Computed values

Ce1 K2 O12 Te3 [R-3m] by r²SCAN => cell volume per atom 16.2 A^3/atom
P1 Se2 Y4 Zn1 [P2/m] by r²SCAN => cell volume per atom 24.0 A^3/atom
Hf1 Ni4 Pd1 [F-43m] by r²SCAN => average Bader charge of Hf 1.79 e, average Bader charge of Ni -0.30 e, average Bader charge of Pd -0.58 e
La2Ni4InGe3 [P-4m2] by r²SCAN => La 5d PDOS per atom integrated over occupied states 2.2, occupied La 5d band center relative to the Fermi level -2.65 eV, La 4f PDOS per atom integrated over occupied states 0.2, occupied La 4f band center relative to the Fermi level -1.77 eV, Ni 3d PDOS per atom integrated over occupied states 8.9, occupied Ni 3d band center relative to the Fermi level -1.84 eV
LiHI [C2/m] by r2SCAN+rVV10 => effective electron mass at 7° to the [10−1] direction 0.97 m0, electron effective mass perpendicular to that direction 0.45 m0
CdC7H2O6·3H2O [P1] by r²SCAN => n-type DOS effective mass 5.8 m0, N_c at 300 K 3.5e+20 cm^-3, energy offset of the second conduction band from the first 0.52 eV, effective mass of holes 4.1 m0, m_h* (DOS) 5.1 m0, 300 K effective density of valence-band states N_V 2.9e+20 cm^-3
Mg4 Ni1 Rh1 [I422] by r²SCAN => lightness (L*) 78, CIE 1976 a* coordinate 0.00, b* value 3, chroma (C*_ab) 3
Na2FeSnF6 [P1] by r2SCAN+U shifted to the HSE06 gap => long-wavelength limit of the optical refractive index n_∞ 1.64, electronic part of the relative permittivity (ε_el) 2.68, optical constant n at 589 nm 1.68, long-wavelength birefringence 0.015, Δn at 589 nm 0.025, Abbe coefficient 22
Se3 Ta1 Te1 W1 [Pm] by r2SCAN+rVV10 => Bader volume averaged over Ta sites 13.8 Å3, Bader volume averaged over W sites 15.6 Å3, Bader volume averaged over Te sites 29.6 Å3, Bader volume averaged over Se sites 25.8 Å3
Au3 Ca2 Cu1 Sn4 [P-4m2] by r²SCAN => DOS at the Fermi level 0.35 per eV per atom
Ge4 La2 Pt1 Rh3 [P-4m2] by r²SCAN => formation energy per atom -0.95 eV per atom
Br7 Cs3 Ru1 [P4/mbm] by r2SCAN+rVV10 => Bader volume averaged over Cs sites 39.4 Å3, Bader volume averaged over Ru sites 13.9 Å3, Bader volume averaged over Br sites 38.2 Å3
Ac2CdN2Br2 [C2/m] by r2SCAN+rVV10 => unsigned quadrupole coupling constant (QCC) of N 2.34 MHz, highest-frequency N NQR line 1.77 MHz, principal component of the electric field gradient at the bromine site 0.60 ×10²¹ V/m², η_Q(Br) 0.89, unsigned quadrupole coupling constant (QCC) of Br 4.51 MHz, highest-frequency Br NQR line 2.53 MHz
V2Co9Zn [P4/mmm] by r²SCAN => plasma energy ħω_p 3.71 eV, v_F,rms 2.73 ×10⁵ m/s, figure of merit ρ_0λ 10.9 ×10⁻¹⁶ Ω m², minimum plasma frequency 2.77 eV, largest principal value of ω_p 4.10 eV, ρ_0λ along the best axis 8.68 ×10⁻¹⁶ Ω m²
La1 Sc1 Si1 [P4/nmm] by r²SCAN => distance between the nearest scandium and silicon atoms 2.85 Å, distance between the nearest lanthanum and silicon atoms 3.27 Å
Hg3 Th1 [P6_3/mmc] by r²SCAN => principal component of the electric field gradient at the thorium site 8.86 ×10²¹ V/m², η_Q(Th) 0.00, unsigned quadrupole coupling constant (QCC) of Th 666 MHz, highest-frequency Th NQR line 200 MHz
aluminum phosphite [P6_3/m] by r²SCAN => valence-band separation E_v1 − E_v2 0.00 eV
Ca2In [Pnma] by r²SCAN => reflection dip wavelength λ_dip 610 nm, reflectance R(λ_dip) 56 %
Br2 F6 K3 Sb1 [C2/m] by r²SCAN => cell volume per atom 25.1 A^3/atom
I3 O13 Tl1 V2 [Ima2] by r²SCAN => valence-band separation E_v1 − E_v2 0.00 eV
Np2 O8 Pb1 [C2/m] by r²SCAN => distance between the nearest neptunium and oxygen atoms 1.80 Å, distance between the nearest lead and oxygen atoms 2.49 Å
Sr6Ir5O15 [R32] by r²SCAN => formation energy relative to the convex hull 46 meV atom⁻¹, atomisation energy per atom 5.33 eV per atom, density 8.04 g/cc, formation energy with SOC -1.924 eV per atom
Al2 Ga1 La1 Pd1 [Imm2] by r²SCAN => reflectivity at 450 nm 50 %, reflectivity at 550 nm 54 %, reflectivity at 633 nm 60 %, reflectivity at 650 nm 60 %
NaBa2Cu3O6 [Fmmm] by r²SCAN => splitting between the top valence band and the next same-spin band 0.00 eV